[r2SCAN] BaAg4Zn (P-6m2, hexagonal): formation enthalpy = -0.17 eV per atom
[r2SCAN] SiPCl (P3m1): formation enthalpy = -0.68 eV per atom
[r2SCAN] MgNiP (F-43m, cubic): formation enthalpy = -0.48 eV per atom
[PBEsol] LiCuAs (F-43m, cubic): formation enthalpy = -0.32 eV per atom
[r2SCAN] MgBe25Te26 (P3): formation enthalpy = -0.47 eV per atom
[r2SCAN] D03 Mn3Si: formation enthalpy = -0.20 eV per atom [measured: formation enthalpy -136.8 kJ/mol]
[r2SCAN+rVV10] TlCuSe4 (P212121, orthorhombic): formation enthalpy = -0.16 eV per atom
[r2SCAN] Mg4B6O12S (I-43m, cubic): formation enthalpy = -2.68 eV per atom
[r2SCAN] Mg4GaB4N (P-3m1, trigonal): formation enthalpy = -0.25 eV per atom
[r2SCAN] YAl7N8 (P3m1, trigonal): formation enthalpy = -1.54 eV per atom
[r2SCAN] AgHg2PO4 (Pbam, orthorhombic): formation enthalpy = -1.31 eV per atom
[r2SCAN] Na4Pd2O (I4/mmm, tetragonal): formation enthalpy = -0.58 eV per atom
[HSE06] K6Mg3As4S12 (P-43m, cubic): formation enthalpy = -0.84 eV per atom
[r2SCAN] HfTi2AlB8 (P6/mmm): formation enthalpy = -0.79 eV per atom
[r2SCAN+rVV10] In4Te2Se (Pnnm, orthorhombic): formation enthalpy = -0.42 eV per atom
[r2SCAN+rVV10] Cd(IO3)2 (P21/c): formation enthalpy = -0.63 eV per atom